[r²SCAN] amorphous InGaZnO4, O atom (bonded to 2 In, 1 Ga and 1 Zn; 3.82 Å from the defect) at interstitial H (charge -1; as a hydroxyl; nearest metals Ga at 2.5 Å, In at 2.6 Å, Zn at 2.8 Å, Zn at 2.9 Å and In at 3.1 Å) (remark: not checked against measurements; a learned potential made the glass; it may ionize in a larger cell; metals trap two of the electrons, and in HSE06 such forms are almost never as stable as charge +1; without the cell's charged background, about 0.2 eV higher per unit of positive charge; with the core hole its sign may differ): initial-state O 1s core-level binding energy shift relative to the O average in the defect-free film = 0.27 eV, initial-state O 1s core-level binding energy shift relative to the same atom in the defect-free structure = -0.28 eV